Simulation summary

We ran r²SCAN+rVV10 on 1,2,4-triazole adsorbed on methylated amorphous SiO2 with 2.8 Si-CH3/nm² and 1.4 OH/nm² (model of SiOCH) (1.45 nm² cell) (remark: one patch of a glass that a learned potential made; the slab may have a lower form) and found that its change in the cell's dipole moment on adsorption (positive if its positive end points outward) is 0.00 e Å, its zero-point correction to the adsorption energy is 0.05 eV and its harmonic entropy of adsorption (250 °C, 1 bar) is -173 J/(mol K).

We ran rev-vdW-DF2//r²SCAN+rVV10 on the etch step (*C)3Si(OH) + H2O(g) → (*C)2Si(OH)2 + *CH (H2O breaking the Si-C back bond) on 4H-SiC(0001), with one OH on each top Si atom (0.98 nm² cell) (remark: r2SCAN+rVV10 missed its lab check on barriers; a higher saddle may lie on the way; on the hexagonally stacked one of this polytype's two terraces; the saddle covers only a later part of the step; the saddle covers only part of the step) and found that its reverse barrier is 1.11 eV.

When the reaction Ru(dmpd)2 → Ru(dmpd)* + dmpd* (with further changes of bonds; Ru(dmpd)2 = bis(2,4-dimethylpentadienyl)ruthenium) on clean C54-TiSi2(001) surface (1.57 nm² cell) is calculated with optB88-vdW//r²SCAN+rVV10 (remark: not checked against measurements; other bonds change too; the slab has a lower form), the reaction energy (from the separated reactants to the adsorbed products, with the surface annealed) is -3.49 eV.

When the aqueous conversion of [Co(C5H7O2)(H2O)4]²⁺ (octahedral, quintet, ligand bound by 2 carbonyl O) to [Co(C5H7O2)(H2O)4]²⁺ (octahedral, singlet, ligand bound by 2 carbonyl O) (ligand, in any protonation state: acetylacetonate) is calculated with PBE0-D3(BJ)/SMD//B3LYP-D4 with no outer waters (remark: not checked against measurements; a ligand is largely a radical, so the oxidation state is only formal), the standard Gibbs energy change at 25 °C is 37.7 kJ/mol.

When MoO2I(a) → MoOI(a) + O(a) on the Mo(110) surface with a preadsorbed oxygen density of 6.2 atoms/nm² (1.12 nm² cell) is calculated with r²SCAN+rVV10//rev-vdW-DF2 (remark: the same calculation in rev-vdW-DF2 missed its lab check on clean surfaces' barriers; the layer rearranges into a higher form than its reference, and a lower one may exist), the activation barrier from the adsorbed reactant is 0.29 eV and the reverse activation barrier from the separately adsorbed products is 1.16 eV.

When an O atom (bonded to 1 In, 1 Ga and 2 Zn; 3.32 Å from the defect) at an O vacancy (charge +2; the missing O was bonded to 1 In, 1 Ga and 1 Zn; nearest metals Ga at 2.3 Å, In at 2.5 Å, Zn at 2.7 Å, Ga at 2.7 Å and Ga at 3.2 Å) in InGaZnO4 in the amorphous phase is calculated with DFT-r2SCAN (remark: not checked against measurements; a learned potential made the glass; without the cell's charged background, about 0.2 eV higher per unit of positive charge; with the core hole its sign may differ), the initial-state O 1s binding-energy shift (relative to its element's mean in the defect-free film) is 0.08 eV and the initial-state O 1s binding-energy shift (relative to the same atom without the defect) is 0.13 eV.

We ran B2GP-PLYP-D3(BJ)//ωB97X-D3(BJ) on B(O)H → BO + H (gas phase) (remark: not checked against measurements) and found that its bond dissociation energy at 0 K is 4.72 eV.

We ran B2GP-PLYP-D3(BJ)//ωB97X-D3(BJ) on gaseous GeMe3Br (name: bromotrimethylgermane) (remark: not checked against measurements) and found that its vertical ionization energy is 9.80 eV and its adiabatic ionization energy is 9.42 eV.

When the product complex of the gas-phase reaction Si(CH3)2(N(CH3)2)2 + B(OH)(OSiH3)2 → Si(CH3)2(N(CH3)2)(OB(OSiH3)2) + HN(CH3)2 (singlet; second reactant: a molecular model of boron's hydroxyl; surface modeled: silica) is calculated with ωB97X-D3(BJ), the Si-N distance (bond that the reaction breaks) is 3.34 Å, the Si-N Mayer bond order (bond that the reaction breaks) is 0.00, the H-O distance (bond that the reaction breaks) is 2.50 Å, the H-O Mayer bond order (bond that the reaction breaks) is 0.00, the Si-O distance (bond that the reaction forms) is 1.64 Å and the Si-O Mayer bond order (bond that the reaction forms) is 1.17.

We ran CCSD(T)//ωB97X-D3(BJ) on the reaction SnFBr3(g) + e⁻ → SnFBr2⁻(g) + Br(g) (remark: not checked against measurements) and found that its thermochemical threshold energy at 0 K is -1.07 eV.

We ran PBEsol ΔSCF on HSE06 geometries on an O atom (bonded to 4 Zr at 2.05 to 2.57 Å; 4.8 Å into the amorphous ZrO2 from the interface) in a stack of amorphous ZrO2 on amorphous SiO2 (remark: atoms' shifts narrowly missed their lab check; one small model of the interface) and found that its core-level O 1s binding-energy shift (relative to the mean line inside the amorphous ZrO2) is -0.01 eV, its initial-state part of the O 1s shift (relative to the mean line inside the amorphous ZrO2) is -0.04 eV and its final-state (screening) part of the O 1s shift (relative to the mean line inside the amorphous ZrO2) is 0.03 eV.

When the etch step *AlF3 + HF(g) → *AlF3-F + H (on 1 O) (HF splitting its H-F bond) on fluorinated α-Al2O3(0001), with 15.3 bridging F per nm² (1.37 nm² cell) is calculated with r²SCAN+rVV10 (remark: not checked against measurements; a lower path may exist; a surface atom is also pulled from its site), the activation barrier (from the adsorbed state) is 3.82 eV and the transition-state energy (relative to the separated reactants) is 3.66 eV.